Calculations on Li2Ti7Cr2O19 (space group No. 12) with PBE+U yield a magnetic moment of 0.00 μB per atom. Calculations on ErHfC4 (space group Pmmm) with PBEsol yield a magnetic moment of 0.40 μB per atom. Calculations on VNbS4 (space group P-6m2) with vdW-DF-cx (remark: doubtful) yield a magnetic moment of 0.15 μB per atom. Calculations on MnZnS2 (space group No. 8) (+2% biaxial strain in (010), no Poisson relaxation) with HSE06 yield a magnetic moment of 0.00 μB per atom. Calculations on Pr2MoN2O2 (space group No. 187) (under 2.5 GPa) with r2SCAN yield a magnetic moment of 0.75 μB per atom. Calculations on Mo3CrN4 (space group No. 12) with HSEsol yield a magnetic moment of 0.00 μB per atom. Calculations on CdMn2SnO6 (space group No. 146) (constrained to the CoMn2SnO6 lattice) with AM05 yield a magnetic moment of 0.80 μB per atom. Calculations on Fe2CoPd2 (space group No. 107) with PBEsol (remark: doubtful) yield a magnetic moment of 1.57 μB per atom.